Computed values

When Na2O [Fm-3m] is calculated with r2SCANh, the theoretical electronic band gap is 3.41 eV.

We ran DD-r2SCANH with spin-orbit coupling on BeCdGe₂P₄ [I-4, no. 82] and found that its theoretical electronic band gap is 1.69 eV.

When InGeTe₃ [P-31m, no. 162] is calculated with HSE06, the theoretical electronic band gap is 1.22 eV.

When Cd₃ZnS₄ [P-43m, no. 215] is calculated with DD-r2SCANH with spin-orbit coupling, the theoretical electronic band gap is 2.81 eV.

We ran HSE06 on K₂Ca₄Si₈O₂₁ [P-1, no. 2] and found that its theoretical electronic band gap is 6.39 eV.

When Tl₂S₃ (thallium(III) sulfide) [Cmc2₁, no. 36] is calculated with HSE06, the theoretical electronic band gap is 1.36 eV.

We ran DD-r2SCANH on K₃SmO₃ [Imma, no. 74] (remark: 4f levels left out) and found that its theoretical electronic band gap is 4.14 eV.

We ran HSE06 on pyrite-type magnesium ditelluride and found that its theoretical electronic band gap is 1.81 eV.

We ran HSE06 on NiMnSc₂O₆ [P2₁/c, no. 14] and found that its theoretical electronic band gap is 3.30 eV.

When Ti₄Co₇Ge₆ [Im-3m, no. 229] is calculated with r2SCAN, the theoretical electronic band gap is 0.00 eV.

We ran DD-RSH-CAM with spin-orbit coupling on sulvanite-type copper vanadium telluride and found that its theoretical electronic band gap is 1.10 eV.

We ran r2SCAN+rVV10 on Ba₂PdCu [R3m, no. 160] and found that its theoretical electronic band gap is 0.00 eV.